First-principles data

one Y atom on free-standing pristine monolayer InSe by HSE06+rVV10 on r2SCAN+rVV10 geometries (remark: not checked against measurements; a lower state that displaces an atom of the sheet isn't counted) → barrier to pass through the sheet from its deepest site 1.86 eV